{"formula": "rhombohedral In4GaAlN6", "sg": "#146", "case": "C(N) (next to 4 In), 1 in 12", "xc": "GGA-PBEsol", "remark": "doubtful", "substitution energy [eV]": 3.46}
{"formula": "tetragonal Hf3Ge2", "sg": "#127", "case": "In(Hf) (4-fold site), 1 in 18", "xc": "r²SCAN", "substitution energy [eV]": 1.55}
{"formula": "Na3WO4Cl", "sg": "P4/nmm", "case": "P substituting for O, 1 in 16", "xc": "WC", "remark": "doubtful: it includes the strain energy of another functional's geometry", "substitution energy [eV]": 5.84}
{"formula": "monoclinic MgIrP", "sg": "#14", "case": "Fe(Ir), 1 in 8", "xc": "mBEEF", "substitution energy [eV]": 0.93}